DFT results

Crystal  Space group  System  Functional  Result  experiment
anatase TiO2  I41/amd  -  HSE06  calculated band gap 3.64 eV  band gap 3.2 eV (anatase, bulk value)
ZnTe  -  uniaxial [111] strain of +1.6%  DD-r²SCANH  calculated smallest direct gap 2.397 eV  unstrained ZnTe (F-43m): band gap 2.26 eV (bulk)